Computed values

1. t-zirconia, applied [001]–[110] shear of +2.25%: DFT (PBEsol) average electron effective mass 0.76 m_e
2. GaAlSe$_3$ in Cmc2$_1$, under biaxial strain of +2.4% in the (010) plane: r2SCAN+D3(BJ) (remark: doubtful) average electron effective mass 0.16 m_e